Calculated properties

With optPBE-vdW, we obtain for a substitutional Mo impurity at the Ta site (Mo_Ta) (site 2 of 3) in Ti3Ta3V2C4 (#156) (substituted fraction x = 1/12) (remark: doubtful: it includes the strain energy of another functional's geometry) a substitution energy of 1.2 eV.